| Crystal | Space group | System | Theory | Largest lasting moment of a d shell in the paramagnet [μB] | Largest instantaneous moment of a d shell [μB] |
|---|---|---|---|---|---|
| rhombohedral La<sub>4</sub>Ti<sub>3</sub>O<sub>12</sub> | R-3 | - | PBEsol+DMFT | 0.011 | 1.181 |
| tetragonal FePd<sub>4</sub> | I4/m | (110) slab, t<sub>film</sub> = 4.3 Å | PBEsol+DMFT | 3.079 | 3.166 |